DFT results

Formula	Symmetry	Method	Remark	Result
Bi2Mg4O9	P-3c1	HSE06 (on a learned potential's structures, which DFT didn't relax again where its forces were small, with any size correction from that potential's own relaxations, and in HSE06's lattice)	-	migration barrier for interstitial Cu along the easiest path, by HSE06 1.05 eV
Cu2CdGeTe4	I-42m	r2SCAN	-	energy of formation -0.2 eV per atom
NiO₂Zn	R3̄m	r2SCAN+U	-	volume 9 Å³ per atom
(1 0 1̄) CuMgO₂ surface	C2/m	r2SCAN	on (10−1), N next to Cu and Mg, H to O	energy of NH3's fragments side by side in r2SCAN 0.60 eV
InPd₂Zr	Fm3̄m	PBEsol	-	net moment 0.0 μB per atom
BaO₂Zn	P3₁21	r2SCAN	-	density 5.79 g/cm³; energy above competing phases -11 meV/atom; cohesive energy 4.54 eV/atom
AuGa₃N₂₀O₅₆	C2	r2SCAN+rVV10	-	density 2.71 g/cm³; energy above competing phases 4 meV/atom; cohesive energy 3.76 eV/atom
(1 1 2) AcCu₂Zn₉ surface	I4₁/amd	r2SCAN	-	surface energy 1.4 J/m²